Computed values

ZnSe (Pm-3n), As on Se's site
functional: r²SCAN+rVV10, against HSE06's band edges
E$_{C}$ − E$_{D}$: 2.06 eV
E$_{A}$ − E$_{V}$ of the dopant: 0.88 eV
distance of the deepest charge transition level from the closer band edge: 0.88 eV

Ca$_{2}$Sn$_{3}$SrTe$_{6}$ (P$\bar{3}$m1, #164), $\mathrm{H_{i}}$
functional: r²SCAN, against HSE06's band edges
E$_{C}$ − E$_{D}$: 1.20 eV
acceptor ionisation energy (E$_{A}$ − E$_{V}$): 0.36 eV
distance of the deepest charge transition level from the closer band edge: 0.36 eV
defect formation energy of interstitial hydrogen in the +1 charge state for E$_{F}$ at the top of the valence band: 1.46 eV

monoclinic scandium sesquioxide, $\mathrm{F_{i}}$
functional: r²SCAN, against HSE06's band edges
E$_{C}$ − E$_{D}$: 3.52 eV
acceptor ionisation energy (E$_{A}$ − E$_{V}$): 1.71 eV

Ge$_{3}$O$_{8}$Si (Cmmm, #65), $\mathrm{Cu_{i}}$
functional: a hydrogen-like model (on r²SCAN's band mass)
remark: a hydrogen-like estimate
E$_{C}$ − E$_{D}$: 0.03 eV

Br$_{9}$CaCs$_{3}$Sn$_{2}$ (Ima2, #46), $\mathrm{H_{i}}$
functional: r²SCAN+rVV10, against HSE06's band edges
E$_{C}$ − E$_{D}$: 1.58 eV
acceptor ionisation energy (E$_{A}$ − E$_{V}$): 0.16 eV
distance of the deepest charge transition level from the closer band edge: 0.16 eV

antimony sesquioxide (Sb$_{2}$O$_{3}$) (P2$_{1}$/c, #14), $\mathrm{Ni_{i}}$
functional: r²SCAN, against HSE06's band edges
E$_{C}$ − E$_{D}$: 1.51 eV
acceptor ionisation energy (E$_{A}$ − E$_{V}$): 2.86 eV
distance of the deepest charge transition level from the closer band edge: 1.51 eV

BiO$_{6}$RhW (P3, #143), $\mathrm{N_{O}}$
functional: r²SCAN, against HSE06's band edges
E$_{C}$ − E$_{D}$: 1.95 eV
E$_{A}$ − E$_{V}$ of the dopant: 0.63 eV
distance of the deepest charge transition level from the closer band edge: 0.63 eV

Be$_{2}$SeTe (I$\bar{4}$2d, #122), $\mathrm{H_{i}}$
functional: r²SCAN, against HSE06's band edges
E$_{C}$ − E$_{D}$: 1.83 eV
distance of the deepest charge transition level from the closer band edge: 1.13 eV
acceptor ionisation energy (E$_{A}$ − E$_{V}$): 1.13 eV
defect formation energy of interstitial hydrogen in the +1 charge state for E$_{F}$ at the top of the valence band: 1.28 eV

Cu$_{3}$LaSe$_{3}$ (Pnma, #62), $\mathrm{H_{i}}$
functional: r²SCAN, against HSE06's band edges
E$_{C}$ − E$_{D}$: 1.18 eV
acceptor ionisation energy (E$_{A}$ − E$_{V}$): 0.36 eV
distance of the deepest charge transition level from the closer band edge: 0.36 eV
defect formation energy of interstitial hydrogen in the +1 charge state for E$_{F}$ at the top of the valence band: 1.61 eV

Sn2SiSe4 (P212121), Sb on Se's site
functional: r²SCAN+rVV10, against HSE06's band edges
E$_{C}$ − E$_{D}$: 1.33 eV
Sb acceptor level above the valence band maximum: 0.78 eV
distance of the deepest charge transition level from the closer band edge: 0.78 eV

Cd$_{3}$Cs$_{4}$Mg$_{3}$Te$_{8}$ (I222, #23), $\mathrm{Na_{Mg}}$
functional: r²SCAN+rVV10, against HSE06's band edges
E$_{C}$ − E$_{D}$: 2.21 eV
acceptor ionisation energy (E$_{A}$ − E$_{V}$): 0.71 eV
distance of the deepest charge transition level from the closer band edge: 0.71 eV

hafnium titanate (HfTiO$_{4}$) (I4$_{1}$md, #109), $\mathrm{H_{i}}$
functional: r²SCAN, against HSE06's band edges
E$_{C}$ − E$_{D}$: 0.55 eV
distance of the deepest charge transition level from the closer band edge: 0.55 eV
formation energy of H_i⁺ at the VBM relative to H$_{2}$ gas: -2.01 eV

wurtzite beryllium telluride (P6$_{3}$mc, #186), $\mathrm{H_{i}}$
functional: r²SCAN+rVV10, against HSE06's band edges
E$_{C}$ − E$_{D}$: 2.24 eV
acceptor ionisation energy (E$_{A}$ − E$_{V}$): 0.66 eV
distance of the deepest charge transition level from the closer band edge: 0.66 eV
defect formation energy of interstitial hydrogen in the +1 charge state for E$_{F}$ at the top of the valence band: 1.74 eV

aluminium monotelluride (AlTe) (P6$_{3}$/mmc, #194), $\mathrm{H_{i}}$
functional: r²SCAN+rVV10, against HSE06's band edges
E$_{C}$ − E$_{D}$: 0.83 eV
acceptor ionisation energy (E$_{A}$ − E$_{V}$): 0.64 eV
distance of the deepest charge transition level from the closer band edge: 0.64 eV
defect formation energy of interstitial hydrogen in the +1 charge state for E$_{F}$ at the top of the valence band: 0.70 eV

AlAs$_{4}$LiSi$_{2}$ (I$\bar{4}$, #82), $\mathrm{Mg_{Li}}$
functional: a hydrogen-like model (on r²SCAN's band mass)
remark: a hydrogen-like estimate
E$_{C}$ − E$_{D}$: 0.04 eV
distance of the deepest charge transition level from the closer band edge: 0.04 eV

bismuth orthosilicate (Bi$_{4}$Si$_{3}$O$_{12}$) (I$\bar{4}$3d, #220), $\mathrm{V_{O}}$
functional: r²SCAN, against HSE06's band edges
E$_{C}$ − E$_{D}$: 2.91 eV
acceptor ionisation energy (E$_{A}$ − E$_{V}$): 4.23 eV
distance of the deepest charge transition level from the closer band edge: 2.42 eV

LiAl2AsS2 (I-4m2), Ge on As's site
functional: r²SCAN+rVV10, against HSE06's band edges
E$_{C}$ − E$_{D}$: 2.24 eV
acceptor ionisation energy (E$_{A}$ − E$_{V}$): 1.27 eV
distance of the deepest charge transition level from the closer band edge: 1.27 eV
defect emission peak energy: 1.10 eV
classical capture barrier height in the configuration coordinate diagram: 0.71 eV

zinc-blende boron monophosphide, $\mathrm{H_{i}}$
functional: r²SCAN, against HSE06's band edges
E$_{C}$ − E$_{D}$: 0.99 eV
distance of the deepest charge transition level from the closer band edge: 0.98 eV
defect formation energy of interstitial hydrogen in the +1 charge state for E$_{F}$ at the top of the valence band: 2.34 eV

CaYScO4 (Pnma), interstitial K
functional: r²SCAN, against HSE06's band edges
E$_{C}$ − E$_{D}$: 0.31 eV
distance of the deepest charge transition level from the closer band edge: 0.31 eV

AgLiS$_{3}$Si (Cc, #9), $\mathrm{P_{S}}$
functional: r²SCAN, against HSE06's band edges
E$_{C}$ − E$_{D}$: 2.99 eV
E$_{A}$ − E$_{V}$ of the dopant: 1.21 eV
distance of the deepest charge transition level from the closer band edge: 1.21 eV

Al2KPSe2 (P-4m2, tetragonal), As-on-Se substitution (As_Se)
functional: r²SCAN, against HSE06's band edges
E$_{C}$ − E$_{D}$: 1.84 eV
acceptor ionisation energy (E$_{A}$ − E$_{V}$): 1.63 eV
distance of the deepest charge transition level from the closer band edge: 0.93 eV

O$_{5}$Sn$_{2}$W (C2/m, #12), $\mathrm{N_{O}}$
functional: r²SCAN+rVV10, against HSE06's band edges
E$_{C}$ − E$_{D}$: 2.17 eV
acceptor ionisation energy (E$_{A}$ − E$_{V}$): 0.84 eV
energy depth of the deepest N-related level: 0.84 eV

Cu$_{2}$Ge$_{3}$I$_{12}$Zn$_{2}$ (C2/m, #12), $\mathrm{Ga_{Ge}}$
functional: r²SCAN+rVV10, against HSE06's band edges
E$_{C}$ − E$_{D}$: 1.84 eV
acceptor ionisation energy (E$_{A}$ − E$_{V}$): 1.07 eV
distance of the deepest charge transition level from the closer band edge: 1.07 eV

BaSrCu4Te4 (P21/m), interstitial H
functional: r²SCAN, against HSE06's band edges
E$_{C}$ − E$_{D}$: 1.26 eV
acceptor ionisation energy (E$_{A}$ − E$_{V}$): 0.35 eV
distance of the deepest charge transition level from the closer band edge: 0.35 eV